Crystal; Symmetry; Functional; Remark; Theoretical VBM–CBM gap [eV]
Cl₃Ti; C2/c, monoclinic; HSE12s; doubtful: the cells may differ in a second way, such as a distortion that only some of them made, so their differences needn't come from the stated change; 2.69